Q: What does r²SCAN give for stringhamite (CaCuSiO₄·H₂O)?
A: The ratio of bulk modulus to shear modulus is 1.95, the longitudinal acoustic velocity is 6.88 km/s, the shear sound velocity is 3.79 km/s, the mean sound speed is 4.23 km/s, the T_Debye is 575 K and the κ_min is 1.7 W/m-K.

Task: estimate the r²SCAN result for orthorhombic LaMn₂GeC [Cmcm, no. 63] (remark: metallic, and in good metals electrons carry most of the heat).
Answer: ratio of bulk modulus to shear modulus 1.40, longitudinal acoustic velocity 5.10 km/s, shear sound velocity 3.09 km/s, mean sound speed 3.41 km/s, T_Debye 396 K and κ_min 0.95 W/m-K

Q: What does r²SCAN give for rhombohedral La₃Ag₂Ga₇ [R-3m, no. 166] (remark: metallic, and in good metals electrons carry most of the heat)?
A: The ratio of bulk modulus to shear modulus is 1.83, the longitudinal acoustic velocity is 4.25 km/s, the shear sound velocity is 2.39 km/s, the mean sound speed is 2.66 km/s, the T_Debye is 288 K and the κ_min is 0.67 W/m-K.

Task: estimate the r²SCAN result for monoclinic Zr₃ZnIn [P2₁/m, no. 11] (remark: metallic, and in good metals electrons carry most of the heat).
Answer: ratio of bulk modulus to shear modulus 3.36, longitudinal acoustic velocity 4.51 km/s, shear sound velocity 2.08 km/s, mean sound speed 2.35 km/s, T_Debye 253 K and κ_min 0.64 W/m-K

Task: estimate the r²SCAN result for hexagonal Ba₂NiCuP₂ [P-6m2, no. 187] (remark: metallic, and in good metals electrons carry most of the heat).
Answer: ratio of bulk modulus to shear modulus 1.81, longitudinal acoustic velocity 4.62 km/s, shear sound velocity 2.61 km/s, mean sound speed 2.90 km/s, T_Debye 305 K and κ_min 0.68 W/m-K

Task: estimate the r²SCAN result for monoclinic PdS₂O₇ [P2₁/c, no. 14].
Answer: ratio of bulk modulus to shear modulus 1.48, longitudinal acoustic velocity 4.02 km/s, shear sound velocity 2.40 km/s, mean sound speed 2.66 km/s, T_Debye 335 K and κ_min 0.88 W/m-K

Q: What does r2SCAN+U give for ZnFeSn2O6 [P1]?
A: The ratio of bulk modulus to shear modulus is 3.13, the longitudinal acoustic velocity is 5.93 km/s, the shear sound velocity is 2.81 km/s, the mean sound speed is 3.16 km/s, the T_Debye is 416 K and the κ_min is 1.3 W/m-K.

Task: estimate the r²SCAN result for tetragonal ordered WMnFeGa₀.₅Al₀.₅ [P-4m2, no. 115] (remark: metallic, and in good metals electrons carry most of the heat).
Answer: ratio of bulk modulus to shear modulus 1.63, longitudinal acoustic velocity 5.27 km/s, shear sound velocity 3.06 km/s, mean sound speed 3.40 km/s, T_Debye 428 K and κ_min 1.1 W/m-K

Q: What does r²SCAN give for cubic Mn₄C [Pm-3m, no. 221] (remark: metallic, and in good metals electrons carry most of the heat)?
A: The ratio of bulk modulus to shear modulus is 1.10, the longitudinal acoustic velocity is 6.15 km/s, the shear sound velocity is 3.94 km/s, the mean sound speed is 4.33 km/s, the T_Debye is 552 K and the κ_min is 1.4 W/m-K.

Task: estimate the r²SCAN result for La2ScSbO7 [Imma].
Answer: ratio of bulk modulus to shear modulus 1.91, longitudinal acoustic velocity 6.84 km/s, shear sound velocity 3.80 km/s, mean sound speed 4.23 km/s, T_Debye 524 K and κ_min 1.4 W/m-K

Task: estimate the r²SCAN result for tetragonal MnFe₃Pt₁₂ [P4/mmm, no. 123] (remark: metallic, and in good metals electrons carry most of the heat).
Answer: ratio of bulk modulus to shear modulus 2.63, longitudinal acoustic velocity 4.50 km/s, shear sound velocity 2.26 km/s, mean sound speed 2.54 km/s, T_Debye 308 K and κ_min 0.84 W/m-K

Task: estimate the r²SCAN result for monoclinic CuTaO₃ [C2/m, no. 12].
Answer: ratio of bulk modulus to shear modulus 1.96, longitudinal acoustic velocity 3.84 km/s, shear sound velocity 2.12 km/s, mean sound speed 2.36 km/s, T_Debye 293 K and κ_min 0.78 W/m-K